First-principles data

With DFT-r2SCAN, we obtain for Cu at the Σ11 symmetric tilt grain boundary of bcc Mo with boundary plane (332) and tilt axis [1-10] (one impurity atom per 0.93 nm²) (remark: only its sign was checked against measurements) a solute-induced change in the work of separation per solute atom in the Rice-Wang model, lowest-energy site on either fracture surface (negative = embrittling) of -0.29 eV and a Δ(2γ_int), solute at its most stable site on either fracture surface of -0.05 J/m².